Q: What does DFT (PBEsol) give for Sc2PbTe [P-6m2]?
A: The phonon-limited resistivity along the most conductive direction at room temperature, including spin-orbit coupling is 66.80 micro-ohm cm, the maximum-to-minimum directional resistivity ratio including the spin-orbit interaction is 1.63, the Ziman resistivity ρe-ph at T = 77 K with spin-orbit coupling (SOC) is 12.8 micro-ohm cm, the temperature coefficient of the phonon-limited resistivity at room temperature with spin-orbit coupling is 0.36 % per K, the Drude scattering time τ at room temperature (with SOC) is 13.3 fs and the PBEsol+SOC intraband plasma frequency is 2.19 eV.

Q: What does DFT (PBEsol) give for PtLi2H2 [I4/mmm, no. 139]?
A: The phonon-limited resistivity along the most conductive direction at room temperature, including spin-orbit coupling is 4.30 micro-ohm cm, the maximum-to-minimum directional resistivity ratio including the spin-orbit interaction is 21.85, the Ziman resistivity ρe-ph at T = 77 K with spin-orbit coupling (SOC) is 1.04 micro-ohm cm, the temperature coefficient of the phonon-limited resistivity at room temperature with spin-orbit coupling is 0.455 % per K, the Drude scattering time τ at room temperature (with SOC) is 40.8 fs and the PBEsol+SOC intraband plasma frequency is 4.00 eV.

Q: What does DFT (PBEsol) give for Ir2ScLu [Fm-3m, no. 225]?
A: The phonon-limited resistivity along the most conductive direction at room temperature, including spin-orbit coupling is 6.48 micro-ohm cm, the maximum-to-minimum directional resistivity ratio including the spin-orbit interaction is 1, the Ziman resistivity ρe-ph at T = 77 K with spin-orbit coupling (SOC) is 1.19 micro-ohm cm, the temperature coefficient of the phonon-limited resistivity at room temperature with spin-orbit coupling is 0.356 % per K, the Drude scattering time τ at room temperature (with SOC) is 85.5 fs and the PBEsol+SOC intraband plasma frequency is 2.97 eV.

Task: estimate the DFT (PBEsol) result for PtBa [P6_3/mmc, no. 194].
Answer: phonon-limited resistivity along the most conductive direction at room temperature, including spin-orbit coupling 38.07 micro-ohm cm, maximum-to-minimum directional resistivity ratio including the spin-orbit interaction 1.18, Ziman resistivity ρe-ph at T = 77 K with spin-orbit coupling (SOC) 9.07 micro-ohm cm, temperature coefficient of the phonon-limited resistivity at room temperature with spin-orbit coupling 0.34 % per K, Drude scattering time τ at room temperature (with SOC) 29.7 fs and PBEsol+SOC intraband plasma frequency 2.03 eV

Task: estimate the DFT (PBEsol) result for ThTe [Pm-3m].
Answer: phonon-limited resistivity along the most conductive direction at room temperature, including spin-orbit coupling 8.41 micro-ohm cm, maximum-to-minimum directional resistivity ratio including the spin-orbit interaction 1, Ziman resistivity ρe-ph at T = 77 K with spin-orbit coupling (SOC) 1.61 micro-ohm cm, temperature coefficient of the phonon-limited resistivity at room temperature with spin-orbit coupling 0.348 % per K, Drude scattering time τ at room temperature (with SOC) 36.2 fs and PBEsol+SOC intraband plasma frequency 4.01 eV

Task: estimate the DFT (PBEsol) result for PtBa2 [R-3m, no. 166].
Answer: phonon-limited resistivity along the most conductive direction at room temperature, including spin-orbit coupling 25.04 micro-ohm cm, maximum-to-minimum directional resistivity ratio including the spin-orbit interaction 1.3, Ziman resistivity ρe-ph at T = 77 K with spin-orbit coupling (SOC) 6.25 micro-ohm cm, temperature coefficient of the phonon-limited resistivity at room temperature with spin-orbit coupling 0.34 % per K, Drude scattering time τ at room temperature (with SOC) 30.5 fs and PBEsol+SOC intraband plasma frequency 2.43 eV

Q: What does DFT (PBEsol) give for IrPtBa2N2 [Pmmm, no. 47]?
A: The phonon-limited resistivity along the most conductive direction at room temperature, including spin-orbit coupling is 3.93 micro-ohm cm, the maximum-to-minimum directional resistivity ratio including the spin-orbit interaction is 20.86, the Ziman resistivity ρe-ph at T = 77 K with spin-orbit coupling (SOC) is 0.90 micro-ohm cm, the temperature coefficient of the phonon-limited resistivity at room temperature with spin-orbit coupling is 0.436 % per K, the Drude scattering time τ at room temperature (with SOC) is 42.6 fs and the PBEsol+SOC intraband plasma frequency is 4.40 eV.

Q: What does DFT (PBEsol) give for ThYP2 [P4/mmm, no. 123]?
A: The phonon-limited resistivity along the most conductive direction at room temperature, including spin-orbit coupling is 13.42 micro-ohm cm, the maximum-to-minimum directional resistivity ratio including the spin-orbit interaction is 1.07, the Ziman resistivity ρe-ph at T = 77 K with spin-orbit coupling (SOC) is 1.77 micro-ohm cm, the temperature coefficient of the phonon-limited resistivity at room temperature with spin-orbit coupling is 0.38 % per K, the Drude scattering time τ at room temperature (with SOC) is 16.8 fs and the PBEsol+SOC intraband plasma frequency is 4.61 eV.

Task: estimate the DFT (PBEsol) result for CsCl-type AlIr.
Answer: phonon-limited resistivity along the most conductive direction at room temperature, including spin-orbit coupling 4.66 micro-ohm cm, maximum-to-minimum directional resistivity ratio including the spin-orbit interaction 1 and square-wire resistivity ρ (w = 8 nm, T = 300 K, SOC included) 40.0 micro-ohm cm

Q: What does DFT (PBEsol) give for ordered Hf0.5Ti0.5Os [Fm-3m, no. 225]?
A: The phonon-limited resistivity along the most conductive direction at room temperature, including spin-orbit coupling is 6.55 micro-ohm cm, the maximum-to-minimum directional resistivity ratio including the spin-orbit interaction is 1, the Ziman resistivity ρe-ph at T = 77 K with spin-orbit coupling (SOC) is 0.84 micro-ohm cm, the temperature coefficient of the phonon-limited resistivity at room temperature with spin-orbit coupling is 0.38 % per K, the Drude scattering time τ at room temperature (with SOC) is 74.9 fs and the PBEsol+SOC intraband plasma frequency is 3.16 eV.